Simulation summary

We ran r²SCAN+rVV10 on C4H5NO3 (P212121) and found that its electrons per atom (filled shells, N 2p) is 3.2 and its band centre from the valence band top (filled shells, N 2p) is -6.12 eV.
We ran r²SCAN+U shifted to the HSE06 gap on TlV4O10 (P-1) and found that its computed onset above band gap is 0.09 eV, its onset of direct absorption at 10 per μm is 1.79 eV, its direct absorption at 589 nm is 0.00 per μm and its efficiency of an ideal solar cell 0.5 μm thick by direct absorption is 16.8 %.